{"formula": "B-decorated Σ13 [001](320) symmetrical tilt boundary in fcc copper", "case": "interstitial solute, N/A = 4.34 nm⁻²", "xc": "r²SCAN", "nearest-neighbor B-Cu distance (shortest) [angstrom]": 2.08, "boron solute charge by Bader partitioning [e]": -0.35, "dilation normal to the GB plane relative to the clean GB [angstrom]": 0.15}